First-principles data

## V_Mo at the Mo/Si-terminated C11b MoSi2(110) surface, unreconstructed surface
r2SCAN + transition-state theory with r2SCAN vibrations results
remark: this method missed its lab check on pure metals' adatoms; a lower path may exist; uses lower magnetic states in which it wasn't relaxed; this ideal face wouldn't be stable in equilibrium
log10 of the defect's own diffusion coefficient in cm²/s at 300 °C (across [-110]): -22.9

## Si monovacancy on C11b WSi2(112) with Si termination, topmost atoms moved to the most favorable positions found, as-cut periodicity retained
r2SCAN + transition-state theory with r2SCAN vibrations results
remark: this method missed its lab check on pure metals' adatoms; may depend on the cell's size; this form of the face wouldn't be stable in equilibrium
log10 of the defect's own diffusion coefficient in cm²/s at 300 °C (across [11-1]): -5.0